* clean TiN(100), reaction Ru(acac)2(CO)2 → Ru(acac)(CO)2* + acac* (Ru(acac)2(CO)2 = bis(acetylacetonato)dicarbonylruthenium), simulation cell cross-section 1.78 nm²: r2SCAN+rVV10 (remark: this method missed its lab check on barriers; from a constrained structure, not a true saddle; the adsorbed molecule has a nearly broken bond) activation barrier from the adsorbed state 3.84 eV
* a-HfO₂ with a surface OH coverage of 6.7 per nm², reaction InCp → In* + C5H5* (InCp = (cyclopentadienyl)indium), simulation cell cross-section 1.19 nm²: optB88-vdW//r2SCAN+rVV10 (remark: r2SCAN+rVV10 missed its lab check on barriers; one patch of a glass that a learned potential made) activation barrier from the adsorbed state 0.63 eV, transition-state energy referenced to the reactants at infinite separation -0.31 eV
* Si₀.₅Ge₀.₅(100)(2×1) at 1 ML H coverage (one H on each dimer atom), reaction MoCl5 → MoCl5* (in which the surface's Si-Ge bond parts), simulation cell cross-section 1.22 nm²: rev-vdW-DF2//r2SCAN+rVV10 (remark: r2SCAN+rVV10 missed its lab check on barriers; a structure isn't fully relaxed; one random arrangement of the alloy; other bonds change too) activation barrier from the adsorbed state 0.94 eV, transition-state energy referenced to the reactants at infinite separation 0.14 eV
* amorphous Si3N4 with 4.3 NH2 and 4.3 NH per nm², carrying the product of CoCp(CO)2 → Co(C5H5)(CO)* + CO, reaction Co(C5H5)(CO)* + H2 → Co(C5H5)(CO)(H2) (which leaves the surface, with the co-reactant's H-H bond parted), simulation cell cross-section 1.16 nm²: optB88-vdW//r2SCAN+rVV10 (remark: not checked against measurements; a lower path may exist; a spin crossing wasn't calculated; a structure isn't fully relaxed; its edge-sharing tetrahedra may be unusually reactive; its electronic state is in doubt; one patch of a glass that a learned potential made; the precursor's own reaction is doubtful; the slab has a lower form) activation barrier from the adsorbed state 1.14 eV, transition-state energy referenced to the reactants at infinite separation 1.02 eV
* clean distorted cubic-phase TaN(100), reaction Ru(EtCp)(dmpd) → Ru(EtCp)* + dmpd* (Ru(EtCp)(dmpd) = (2,4-dimethylpentadienyl)(ethylcyclopentadienyl)ruthenium), simulation cell cross-section 1.54 nm²: RPBE//r2SCAN+rVV10 (remark: r2SCAN+rVV10 missed its lab check on barriers; a higher saddle may lie on the way; a structure isn't fully relaxed; an unconfirmed saddle; crowded by its periodic images; its electronic state is in doubt; the adsorbed molecule has a nearly broken bond; the ideal slab's distortion is peculiar to this cell) activation barrier from the adsorbed state 0.76 eV
* Cu₂O(100) with 5.6 bridging OH/nm² (model of native copper oxide), reaction O-H* + hexyne → O-(hexyne·H)* (with one of the surface's O pulled off it and onto the C; hexyne = 3-hexyne), simulation cell cross-section 1.43 nm²: rev-vdW-DF2//r2SCAN+rVV10 (remark: r2SCAN+rVV10 missed its lab check on barriers; a lower path may exist) activation barrier from the adsorbed state 1.33 eV, transition-state energy referenced to the reactants at infinite separation 0.69 eV
* amorphous TiO2 with 4.1 OH per nm², carrying the product of Ru(acac)2(CO)2 → Ru(acac)2(CO)* + CO, reaction Ru(acac)2(CO)* + H2 → RuH(acac)(CO)* + Hacac, 1.46 nm² cell: r2SCAN+rVV10 (remark: not checked against measurements; one patch of a glass that a learned potential made) activation barrier from the adsorbed state 0.88 eV, transition-state energy referenced to the reactants at infinite separation 0.79 eV, ΔE_rxn (separated reactants → adsorbed products) 0.75 eV, ΔEr for non-interacting reactants going to non-interacting products 1.32 eV, by-product desorption energy 0.56 eV
* H-terminated Ru(0001) with one H atom in every fcc hollow, reaction Ru(tmm)(CO)3 → Ru(tmm)(CO)2* + CO* (Ru(tmm)(CO)3 = tricarbonyl(trimethylenemethane)ruthenium), simulation cell cross-section 1.01 nm²: r2SCAN+rVV10 (remark: this method missed its lab check on barriers) activation barrier from the adsorbed state 1.35 eV, transition-state energy referenced to the reactants at infinite separation 0.82 eV
* bare C54-TiSi2(001), reaction C2H5O* → C2H4O + H* at a full inhibitor layer of ethanol (bound by EtOH → C2H5O* + H*; 5.1 per nm²), 1.57 nm² cell: RPBE//r2SCAN+rVV10 (remark: r2SCAN+rVV10 missed its lab check on layers' densities and losses; a lower path may exist; the slab has a lower form) barrier height 2.02 eV, highest barrier measured from an on-path minimum 1.90 eV
* pristine Cu(111), reaction Mo(PhEt)2 → C16H19Mo* + H* (by C-H scission; Mo(PhEt)2 = bis(ethylbenzene)molybdenum), simulation cell cross-section 1.48 nm²: rev-vdW-DF2//r2SCAN+rVV10 (remark: r2SCAN+rVV10 missed its lab check on barriers; crowded by its periodic images; the adsorbed molecule is an ion; the path was followed in a higher electronic state; the saddle may be that of another motion) activation barrier from the adsorbed state 1.62 eV
* amorphous Al2O3 with 7.2 OH per nm², reaction [C6H5N]H* + ZnEt2 → [C6H5N]ZnEt* + C2H6 (ZnEt2 = diethylzinc) at a full inhibitor layer of aniline (bound by aniline + OH* → C6H6N* + H2O; 4.5 per nm²), less one molecule per cell,, 1.11 nm² cell: rev-vdW-DF2//r2SCAN+rVV10 (remark: not checked against measurements; an unconfirmed saddle; crowded by its periodic images; one patch of a glass that a learned potential made; the slab has a lower form) activation barrier from the adsorbed state 1.53 eV
* clean NiAl(110), reaction Hf(OtBu)4 → Hf(OtBu)3* + OtBu* (Hf(OtBu)4 = tetrakis(tert-butoxo)hafnium), simulation cell cross-section 0.92 nm²: r2SCAN+rVV10 (remark: this method missed its lab check on barriers; crowded by its periodic images; the saddle may be that of another motion) activation barrier from the adsorbed state 1.15 eV, transition-state energy referenced to the reactants at infinite separation -0.84 eV